Calculated properties

| compound | space group | functional | magnetic moment [Bohr magnetons per atom] |
|---|---|---|---|
| Hf5N2 | C2/c | r²SCAN+rVV10 | 0.0 |